Calculated properties

* BaGa₄O₇ (P6₃/m, no. 176), (0001) face, BaO-terminated, with Ga beneath, from the bulk band edges: r²SCAN ionization energy 4.59 eV
* LaAgOS (P4/nmm, no. 129), sulfur vacancy: r2SCAN with HSE06 band edges (remark: further charges may be stable; The perfect crystal gains by a distortion that a defect or a carrier set off in another calculation, so it is probably unstable at 0 K, and these numbers are for the undistorted form) zero-phonon line energy E_ZPL for capture of an electron by the defect with charge +1 1.53 eV, lattice reorganization energy λ (e⁻ capture, initial q = +1) 0.48 eV, mean phonon energy ħω for electron capture at q = +1 22 meV, lower bound on the Huang–Rhys factor S for electron capture in charge state +1 22.2, classical activation energy for non-radiative electron capture by a centre of charge +1 0.57 eV, free-to-bound emission peak (radiative electron capture, initial q = +1) 1.05 eV
* Sr₄RhTaO₈ (Cmmm, no. 65), (110) face, terminated by half a layer of Rh, with Sr beneath, from the bulk band edges: r²SCAN electron affinity χ 1.79 eV
* Pt3In2 (P63/mmc), (10-10) surface, ending in Pt2In3 over 4 Pt: r²SCAN E_vac − EF 4.43 eV